First-principles data

We ran DFT-r2SCAN on SrCaMg4Ag2 (Pmm2) and found that its mean bond length at the Mg site for 6-fold coordination is 2.941 Å.